DFT results

Crystal; Symmetry; System; experimental value; Method; Remark; ε_s
Mg₄TeO₃; P6₃mc; -; -; PBEsol; -; 12.3
BeZn₄Se₂Te₃; Cm; at 2 GPa; -; PBEsol; doubtful; 10.4
TiSiC₂; R3m; -; -; PBEsol; doubtful; 21.1
In₂GaAl₂P₅; I4̄m2; +0.75% shear strain between [110] and [001]; -; r²SCAN; -; 11.1
Al4SiC4; P63mc; +2.25% uniaxial strain along [11-20]; -; r2SCAN+D3(BJ)-ATM; -; 14.8
aluminum monoselenide; Pnnm; -; -; PBEsol; -; 9.8
NaTlS; P3m1; -; -; PBEsol; -; 12.0
AlGa₂PO₇; Cm; -; -; r2SCAN+D4; -; 8.1
KLuO₂; P6₃/mmc; on the lattice of KYO2; -; LDA; -; 15.9
wolframite-type scandium tantalate; P2/c; +2% uniaxial strain along [100]; -; r²SCAN; -; 22.6
Rb3Bi3Te2SSe3; Cm; -; -; PBEsol; doubtful; 32.3
YSbO3; R3m; at 1.5 GPa; -; LDA; -; 8.9
MgCd₄S₅; I4̄; -; -; PBEsol; -; 9.0
Mg2SiO4; P-3m1; -1.2% uniaxial strain along [1-100]; unstrained Mg2SiO4 (Pnma): static permittivity 6 (ceramic, at 1 MHz, bulk density 2.8 g/cm3); PBEsol; -; 7.8
MgCd₃S₃Se; P3m1; +2.4% biaxial strain in the (0001) plane, other dimensions held; -; r²SCAN; -; 9.0
tetragonal scheelite BVO; -; +3% biaxial strain in the (110) plane, other dimensions held; unstrained BiVO4 (C2/c): static permittivity 68 (ceramic, microwave frequency); r²SCAN; -; 100.3
Ba₃Ti₂O₇; Fmm2; at 7.5 GPa; -; PBEsol; -; 121.5
LaPtSbO₆; P312; +1.6% biaxial strain in the (0001) plane; -; PBEsol; -; 14.3
Ca₃SbBr₃; Pm3̄m; -; -; r²SCAN; -; 10.9
KZrAsO5; C2/c; -; -; r²SCAN; -; 17.3
Bi₂SO₆; C2/c; -; -; r2SCAN+D3(BJ); -; 37.3
delafossite ScCuO₂; R3̄m; -0.8% uniaxial strain along [1-100]; -; PBEsol; -; 13.5
Ba2CdTeO6; R-3; +2.4% biaxial strain in the (0001) plane; -; r²SCAN; -; 18.1
BeZnTe2; P3m1; -; -; PBEsol; -; 9.7